Within r2SCAN+rVV10, P substituting for Sc at the coincidence interface of Al3Sc(111) with two sheets of graphene (1 solute atom/0.87 nm², supercell matching 3:16 surface cells, rotation θ = 30°, ε(graphene) = 1.8%, 1.8%) (remark: not checked against measurements; an idealized interface, with no sites tried inside the graphene) is found to have a fracture-surface segregation energy of a substitutional solute relative to bulk Al3Sc, solute on the Al3Sc side (negative if bound) of -2.19 eV.
Within r2SCAN, S_Sc substitutional defect at the coincidence-site interface of Al3Sc(111) and TiN(111), the latter N-terminated (one solute atom per 0.87 nm², with TiN strained -3.4% and -3.4% to fit a 1:4 surface-cell match at 0° rotation) (remark: not checked against measurements; an idealized interface, with no sites tried inside the TiN; the conductor would break within itself first) is found to have a fracture-surface segregation energy of a substitutional solute relative to bulk Al3Sc, solute on the Al3Sc side (negative if bound) of -2.11 eV.